Simulation summary

1. CH3C(N)CH2O adsorbed on Cu(111): rev-vdW-DF2 shortest bond from adsorbate N to surface Cu 1.94 Å, shortest bond from adsorbate O to surface Cu 1.98 Å, longest C-C bond length within the adsorbate 1.53 Å, C-N bond length within the adsorbate 1.29 Å, C-O bond length within the adsorbate 1.40 Å